Interstitial Ti in diamond-cubic Ge (Fd-3m) (at the measured lattice, charge +1, spin 3/2, about Td symmetry, nucleus: Ge with 4 Ge at 2.44 to 2.45 Å, 4.71 Å from the atom with the most spin, mean of 12 alike) was studied in r2SCAN on HSE06 geometries (remark: the isotropic part lacks core polarization), where its isotropic component of the germanium-73 hyperfine tensor equals -0.81 MHz and its anisotropic ⁷³Ge hyperfine coupling constant b (A∥ = a + 2b) equals 0.04 MHz.
A substitutional palladium impurity at the germanium site in rutile GeO$_2$ (P4$_2$/mnm) (charge -1, spin 1/2, about C2h symmetry, nucleus: Ge with 6 O at 1.87 to 1.92 Å, 3.42 Å from the atom with the most spin, mean of 2 alike) was studied in HSE06 (remark: the isotropic part lacks core polarization), where its isotropic component of the germanium-73 hyperfine tensor equals -1.42 MHz and its anisotropic ⁷³Ge hyperfine coupling constant b (A∥ = a + 2b) equals -0.08 MHz.
Y on Si's site in zinc-blende SiGe (F-43m) (an ordered alloy, charge 0, spin 1/2, about Cs symmetry, nucleus: Ge with 4 Si at 2.39 to 2.42 Å, 3.19 Å from the atom with the most spin, mean of 2 alike) was studied in HSE06 (remark: sensitive to the k-mesh; rough, as it's sensitive to the k-mesh; the isotropic part lacks core polarization), where its isotropic component of the germanium-73 hyperfine tensor equals -10.9 MHz and its anisotropic ⁷³Ge hyperfine coupling constant b (A∥ = a + 2b) equals -0.98 MHz.